formula  system  functional  remark  result
clean tungsten (110) surface  ordered monolayer of the thiol C8H18S (R-SH → RS* + ½ H2, R = octyl)  optB88-vdW on rev-vdW-DF2 geometries  not checked against measurements; a small difference, which magnifies errors  differential reaction energy per molecule from 3.54 to 4.04 molecules/nm² (negative = favorable) -3.4 eV; differential reaction energy per molecule from 4.04 to 4.72 molecules/nm² (negative = favorable) -3.0 eV
clean copper (111) surface  ordered monolayer of the phosphonic acid C4H11O3P (R-PO(OH)2 → RPO3* + H2, R = butyl)  rev-vdW-DF2  not checked against measurements; a small difference, which magnifies errors  differential reaction energy per molecule from 3.64 to 4.55 molecules/nm² (negative = favorable) -2.2 eV
hydroxylated α-Al2O3(0001), with 15.3 bridging OH per nm²  ordered monolayer of the silanetriol C2H8O3Si (O-H* + R-Si(OH)3 → O-Si(OH)2R* + H2O, R = ethyl)  BEEF-vdW on rev-vdW-DF2 geometries  not checked against measurements; the silanes aren't cross-linked; a small difference, which magnifies errors  differential reaction energy per molecule from 3.41 to 5.11 molecules/nm² (negative = favorable) 1.9 eV
pristine Ru(0001)  inhibitor layer of ethanol (bound by EtOH → C2H5O* + ½ H2), surface cell area 1.57 nm²  rev-vdW-DF2//r²SCAN+rVV10  r2SCAN+rVV10 missed its lab check on layers' densities and losses  reaction energy per molecule for raising the grafting density from 0 to 0.6 nm⁻² -1.01 eV; reaction energy per molecule for raising the grafting density from 0.6 to 1.3 nm⁻² -0.91 eV; reaction energy per molecule for raising the grafting density from 1.3 to 1.9 nm⁻² -0.89 eV; reaction energy per molecule for raising the grafting density from 1.9 to 2.5 nm⁻² -0.86 eV; reaction energy per molecule for raising the grafting density from 2.5 to 3.8 nm⁻² -0.78 eV; reaction energy per molecule for raising the grafting density from 3.8 to 4.4 nm⁻² -0.79 eV
amorphous HfO2 with 6.7 OH per nm²  inhibitor layer of ethanethiol (bound by EtSH + OH* → C2H5S* + H2O), 1.19 nm² cell  r²SCAN+rVV10  this method missed its lab check on layers' densities and losses; one patch of a glass that a learned potential made  reaction energy per molecule for raising the grafting density from 0 to 0.8 nm⁻² 0.02 eV; reaction energy per molecule for raising the grafting density from 0.8 to 1.7 nm⁻² 0.02 eV; reaction energy per molecule for raising the grafting density from 1.7 to 2.5 nm⁻² -0.11 eV; reaction energy per molecule for raising the grafting density from 2.5 to 3.3 nm⁻² 0.23 eV; reaction energy per molecule for raising the grafting density from 3.3 to 4.2 nm⁻² 0.57 eV
hydroxylated α-cristobalite SiO₂(101) (4.9 single silanols/nm²)  inhibitor layer of (dimethylamino)trimethylsilane (bound by SiMe3(NMe2) + H* → SiC3H9* + C2H7N), surface cell area 1.63 nm²  HSE06-D3(BJ)//r²SCAN+rVV10  r2SCAN+rVV10 missed its lab check on layers' densities and losses  reaction energy per molecule for raising the grafting density from 0 to 0.6 nm⁻² -1.10 eV; reaction energy per molecule for raising the grafting density from 0.6 to 1.2 nm⁻² -1.09 eV; reaction energy per molecule for raising the grafting density from 1.2 to 1.8 nm⁻² -1.02 eV; reaction energy per molecule for raising the grafting density from 1.8 to 2.5 nm⁻² -1.03 eV; reaction energy per molecule for raising the grafting density from 2.5 to 3.1 nm⁻² -0.30 eV
bare anatase TiO2(101)  ordered monolayer of the phosphonic acid C2H7O3P (R-PO(OH)2 → RPO3H* + H*, R = ethyl, H* on a surface anion)  BEEF-vdW on rev-vdW-DF2 geometries  not checked against measurements; a small difference, which magnifies errors; at one density or more, protons moved, so the layer isn't quite the equation's product  differential reaction energy per molecule from 3.45 to 5.17 molecules/nm² (negative = favorable) -0.4 eV